Computed values

Within PET-OMat-S (machine-learned potential), Nb2RhSi2 [P4/mbm] is found to have an average volume per atom of 15 Å^3/atom. Hf4CoSi [I422] was studied in r²SCAN, where its average volume per atom equals 18 Å^3/atom. Within EAM (force field), Ta3W [Pm-3n] is found to have an average volume per atom of 18 Å^3/atom. Within Stillinger-Weber (force field), Cd2SeS [P3m1] (4 + 4 superlattice) is found to have an average volume per atom of 26 Å^3/atom.